## ordered Sn0.2Ge0.4Si0.4 (space group C2/m), (100) slab, hydrogen-terminated film, 10.1 Å thick
DFT-PBEsol results
IP: 4.5 eV

## Pb3SnSSe3 (space group Cm), (010) surface, 6.4 Å film
hybrid DFT (HSE06) results
IP: 4.8 eV

## ordered In1.5Ga0.5NAs (space group Cm), (010) slab, 9.6-Å-thick slab
EV93 results
IP: 4.5 eV

## Bi2Sb2Te3 (space group R-3m), (11-20) surface, 8.7 Å film
HISS results
IP: 4.6 eV

## Sc2S3 (space group Fddd), (001) surface, 10.9 Å film
DFT (LDA) results
IP: 5.7 eV

## ordered BiSbSe1.5Te1.5, point defect Sb_Te (q = 0) (3-fold site) in a sheet, 20-atom supercell
LAK results
remark: doubtful
IP: 5.2 eV

## K3BAs2 (space group C2/c), (110) surface, 12.6 Å film
hybrid DFT (HSE06) results
IP: 3.2 eV

## MgTe (space group R-3m), sheet, 4 layers
HSE12 results
IP: 6.2 eV

## CsCoF3 (space group P6_3/mmc), (11-20) slab, 12.5-Å-thick slab
r²SCAN+rVV10 results
IP: 4.1 eV

## Na2HfI6 (space group R-3), sheet, 3 layers thick
DFT (LDA) results
IP: 6.6 eV

## ordered Si0.5Sn0.5 (space group Pmna), (100) slab, hydrogen-terminated film, 8.3 Å thick
r²SCAN+rVV10 results
IP: 4.7 eV

## ordered ReSe0.5Te1.5 (space group P-1), sheet, 2 layers thick
BEEF-vdW results
IP: 5.0 eV

## La2ReO5 (space group I4/m), (100) slab, 8.9-Å-thick slab
DFT (r2SCAN) results
IP: 3.0 eV

## lithium hafnium chloride (Li2HfCl6) (space group R-3), sheet, 3 layers thick
r²SCAN+D3(BJ) results
IP: 8.4 eV

## CsO3Br (space group R3m), (11-20) slab, 9.7-Å-thick slab
DFT (r2SCAN) results
IP: 6.9 eV

## ordered Ga0.4Al0.6As0.6Sb0.4 (space group Imm2), (100) slab, 4.1-Å-thick slab
hybrid DFT (HSE06) results
IP: 5.3 eV